r2SCAN+rVV10 gives Zr2As3NS12 [Pm] (remark: doubtful) a hole mass (harmonic mean over directions) of 0.971 m_e.
PBEsol gives RbKPtI₆ [F4̄3m, #216] ([111] axis strained uniaxially by +1.5%) (remark: doubtful: the gap is so narrow that the bands may be inverted) a hole mass (harmonic mean over directions) of 0.731 m_e.
PBEsol predicts that La₃Ti₂N₃O₄ [I4̄m2, #119] (P = 12 GPa) has a hole mass (harmonic mean over directions) of 0.552 m_e.
PBEsol gives ordered Ga₀.₅Al₀.₅N [P3m1, #156] (biaxial ε∥ = -3%, (0001) plane) a hole mass (harmonic mean over directions) of 0.656 m_e, an energy relative to the unstrained cell of 28.90 meV/atom and a mean in-plane stress, positive in tension of -14.79 GPa.
LDA predicts that ordered GaP₀.₅As₀.₅ [P3m1, #156] (+1.6% axial strain along [0001] at fixed cross-section) has a hole mass (harmonic mean over directions) of 0.159 m_e, an energy relative to the unstrained cell of 2.832 meV/atom and a uniaxial stress, positive in tension of 2.820 GPa.
PBEsol gives cadmium metasilicate [Imm2, #44] a hole mass (harmonic mean over directions) of 0.789 m_e.
LDA gives CdSnGe2O7 [C2] (-1% uniaxial strain along [100]) a hole mass (harmonic mean over directions) of 2.634 m_e.
LDA gives Pb2ZrTiO6 [Amm2] (+2% uniaxial strain along [010]) (remark: doubtful) a hole mass (harmonic mean over directions) of 0.590 m_e.
LDA predicts that lutetium orthoaluminate [R3c, #161] (remark: doubtful) has a hole mass (harmonic mean over directions) of 0.905 m_e.
SCAN gives cubic perovskite lanthanum aluminium oxide ([110] axis strained uniaxially by +2%) (remark: doubtful) a hole mass (harmonic mean over directions) of 0.928 m_e.
LDA predicts that diantimony triselenide [Pnma, #62] has a hole mass (harmonic mean over directions) of 0.363 m_e.
PBE gives Mg₂CdZnO₄ [P4/mmm, #123] (remark: doubtful: the gap is so narrow that the bands may be inverted) a hole mass (harmonic mean over directions) of 0.624 m_e.
PBE+D3(BJ) predicts that HfPtS₄ [P2/m, #10] ([100] axis strained uniaxially by +1.5%) has a hole mass (harmonic mean over directions) of 0.601 m_e, an energy relative to the unstrained cell of 0.395 meV/atom and a uniaxial stress, positive in tension of 0.521 GPa.
GFN1-xTB (tight binding) gives W₂Mo₂SSe₇ [Cm, #8] (biaxial ε∥ = -0.75%, (100) plane) a hole mass (harmonic mean over directions) of 0.727 m_e, an energy relative to the unstrained cell of 1.218 meV/atom and a mean in-plane stress, positive in tension of -1.382 GPa.
rev-vdW-DF2 predicts that Hf₃N₂O₃ [Cmcm, #63] ([001] axis strained uniaxially by +0.75%) has a hole mass (harmonic mean over directions) of 0.994 m_e.
PBE gives Ge3Si2 [R3m] a hole mass (harmonic mean over directions) of 0.088 m_e.
LAK predicts that ZrSnO₄ [C2, #5] (biaxial ε∥ = +1%, (001) plane) (remark: doubtful) has a hole mass (harmonic mean over directions) of 3.433 m_e.
PBEsol gives Rb₂Ag₂SiGeO₆ [C2, #5] a hole mass (harmonic mean over directions) of 1.121 m_e.
LDA predicts that Li₂BiNbO₆ [R3, #146] ([0001] axis strained uniaxially by +1%) (remark: doubtful) has a hole mass (harmonic mean over directions) of 2.305 m_e.
TPSS gives wurtzite-derived zinc silicon nitride ((001)-plane biaxial strain: +1%, cell clamped out of plane) a hole mass (harmonic mean over directions) of 1.119 m_e.
PBEsol gives Ba₂TiOF₆ [Cc, #9] (+3% axial strain along [010] at fixed cross-section) (remark: doubtful) a hole mass (harmonic mean over directions) of 1.472 m_e.
PBEsol gives RbKH₄N₂ [Pm, #6] ([100] axis strained uniaxially by -1.5%) a hole mass (harmonic mean over directions) of 1.423 m_e.
PBEsol predicts that ordered Sn₀.₁Si₀.₄Ge₀.₅ [Cm, #8] ([001] axis strained uniaxially by +2.4%) (remark: doubtful: the gap is so narrow that the bands may be inverted) has a hole mass (harmonic mean over directions) of 0.096 m_e.
r²SCAN predicts that ordered Hf₀.₅Ti₀.₅O₂ [Pc, #7] ([001] axis strained uniaxially by +0.75%) has a hole mass (harmonic mean over directions) of 1.214 m_e, an energy relative to the unstrained cell of 0.560 meV/atom and a uniaxial stress, positive in tension of 2.477 GPa.